First-principles data

At the DFT-PBEsol level, AuCuSnBi [P2/m] shows an electronic density of states near the Fermi level (within about 0.2 eV) of 0.407 states/eV per atom. At the HSE06@PBE level, wurtzite AlP [P63mc] (at 1 GPa) shows a computed smallest direct gap of 3.267 eV. When AlP (cubic, F-43m) at ambient pressure is measured, the smallest direct gap is 3.6 eV (4.2 K, at Γ point). According to DFT (LDA), CoAu2Cu intermetallic [No. 12] ((100) plane strained biaxially by +2%, remaining dimensions unchanged) has a net magnetic moment μ of 0.41 Bohr magnetons per atom. According to r2SCAN+rVV10, NbWSSe3 [No. 156] has an electronic density of states near the Fermi level (within about 0.4 eV) of 0.394 states/eV per atom. At the DFT (LDA) level, Ni2FeClBr5 [No. 156] shows an electronic density of states near the Fermi level (within about 0.2 eV) of 0.497 states/eV per atom, a spin polarization around the Fermi energy of -99.55 % and a maximum site-projected spin moment of 3.489 μB. According to PBE+D3, Cd3S2Se [No. 146] has an average electron effective mass of 0.10 m0. According to DFT-PBEsol, cubic perovskite SRO has a formation enthalpy of -1.85 eV per atom. According to DFT-PBEsol, the cobalt nickel silicide Co2NiSi6 [No. 139] (+2% isotropic strain within the (001) plane) has a relative change in the (001) interplanar spacing of -2.165 %. At the DFT-PBEsol level, RbLiMgF4 [P4/mmm] shows a cell length a of 3.897 Å, a c-axis lattice parameter of 6.858 Å, a volumetric mass density of 3.073 g cm⁻³, an avg. NN distance rNN of 2.114 Å, a minimum distance from Li to its nearest neighbors of 1.948 Å and a longest Li bond length in the first coordination shell of 1.948 Å. According to r2SCAN+rVV10, the potassium yttrium copper sulfide KY2CuS4 [No. 63] has a formation enthalpy of -2.01 eV per atom. At the DFT-PBE level, Ni4Si3Ge [Pm] shows an electronic density of states near the Fermi level (within about 0.2 eV) of 0.300 states/eV per atom. According to DFT (r2SCAN), Cu3Ag3Sn2 intermetallic [No. 99] (-3% isotropic strain within the (001) plane) has a cell volume per atom of 16.6 A^3/atom.